DFT results

| Compound | Space group | Case | measured | Theory | Remark | E_vac − E_F [eV] |
|---|---|---|---|---|---|---|
| AlAg₄Au(010) | Cmmm | film 6.3 angstroms in thickness | - | r2SCAN+SOC | doubtful: the k-mesh, or the interpolation on it, may be too coarse | 4.38 |
| GaAlAsSb | Cm | (010) surface, 13.3 Å film | - | MS1 | - | 4.47 |
| WCu4Al3 | - | (110) film, about 8 Å thick, with Ta for the outermost Al | - | HSE06 | - | 4.16 |
| SrCa3Zn2 | P4/mmm | (110) surface, 10.5 Å film | - | HSE06 | - | 2.87 |
| NiPt₂Co(100) | I4/mmm | film 7.5 angstroms in thickness | - | r²SCAN | - | 5.07 |
| Al₅Cu₂Ni₂Co(110) | P4mm | film 6.1 angstroms in thickness | - | PBEsol | - | 4.77 |
| W(311) | Pm3̄n | film 5.9 angstroms in thickness | W (bcc, Im-3m): work function 4.5 eV (single crystal, (311) face, probe-hole field emission microscopy) | PBEsol | - | 4.50 |
| CuPt₂(001) | Cmcm | film 9.7 angstroms in thickness | - | HSE06 | - | 5.41 |
| NbZr₂Se₆ | - | arsenic dopant on a selenium site (AsSe) (next to 1 Nb and 2 Zr) in a sheet, 1 out of 18 | - | HSE06 | - | 5.17 |
| Pd6Sn2Si | - | (10-10) film, about 12 Å thick (on the ordered crystal's own axes), with Ni for the outermost Pd | - | PBEsol | - | 4.65 |
| Ta2WMo6 | C2/m | (001) surface, 9.8 Å film | - | r2SCAN+SOC | - | 3.77 |
| PdRhLaSbAs(100) | P4/nmm | film 8.9 angstroms in thickness | - | PBEsol | - | 4.15 |
| NiAuSn2 | Pmmn | (100) surface, 7.7 Å film | - | r2SCAN+rVV10 | - | 4.51 |
| In₄Ag(110) | I4/m | film 9.8 angstroms in thickness | - | optB88-vdW | doubtful: the cells may differ in a second way, such as a distortion that only some of them made, so their differences needn't come from the stated change | 4.05 |
| Zn₂Ag₂La | - | film, in (100) orientation,, ~8 Å thick, indexed on the ordered crystal's axes | - | PBEsol | - | 3.64 |
| Si₂Te₃ | P3̄1m | two-dimensional crystal, 1L | - | rVV10 | - | 4.92 |